A V_Pd^0 center (8-fold site) in Pd4CuAl3 [P4/mmm] (32 atoms per supercell, pure elements as reference) was studied in PBEsol, where its defect formation energy equals 1.82 eV.
Within BLYP+D3, Li4ZnCdGe2S8 [Amm2] is found to have a calculated band gap of 2.24 eV.
Within HSE06+D3, a sheet of LuOBr [R-3m] (2 layers) is found to have a calculated band gap of 5.15 eV.
Within HSE06, Au2Cu3 [R-3m] (remark: doubtful: it includes the strain energy of another functional's geometry) is found to have an energy of formation of 0.04 eV/atom.
Within PET-OMat-S (machine-learned potential), a Pd_Rh center (site 2 of 2) in RhSi2 [C2/m] (1/12 substitution) is found to have a substitution energy of 0.70 eV.
Yb2PdPt5 [I4/mmm] was studied in r²SCAN, where its transverse speed of sound in a polycrystal equals 1.921 km/s and its elastic Debye temperature equals 250.2 K.
Al2B2N3As [Cm] was studied in PBEsol, where its energy of formation equals -0.60 eV/atom.
Sr6AlGa3As8 [P1] was studied in r²SCAN, where its hole mass (harmonic mean over directions) equals 0.283 m_e and its energy of mixing from Sr3Ga2As4 and Sr3Al2As4 in the C2/c structure equals 0.274 meV/atom.